Calculated properties

Formula & Symmetry & Case & Functional & Remark & Vacancy–solute binding energy, positive for attraction [eV] \\
\hline
OsAl & Pm-3m & Sn migration by the vacancy mechanism, on Os's site, paired with a vacancy of Os & RPBE on r2SCAN geometries & not checked against measurements & 0.24 \\
hexagonal NbSi$_{2}$ (niobium disilicide) & #180 & vacancy-mediated Cu diffusion, on Si's site, paired with a vacancy of Si & PBEsol on r2SCAN geometries & not checked against measurements & -0.10 \\